compound; space group; functional; ΔEf [eV per atom]
Y3Ag3Al8; Immm; r2SCAN; -0.41